Cu2 Ga2 S3 Te1 (C2) by LDA -> electron effective mass 0.12 m_e
Pt7Al (Fm-3m) by SG4 -> min. optical phonon freq. at Γ (imag. as negative) 54.34 cm^-1
Cr1 Mn4 Nb5 (P4/mmm) by vdW-DF2 -> density of states within about 0.2 eV of the Fermi energy 0.612 states/eV per atom, largest on-site spin moment 0.004 Bohr magnetons
S1 Se5 Ti2 V1 (P3m1) by rev-vdW-DF2 -> atomic volume 20.4 Å3/atom